Sn, thin film exposing the (001) face, roughly 9 Å in thickness, outermost Sn sites occupied by Si / WC / WF 4.12 eV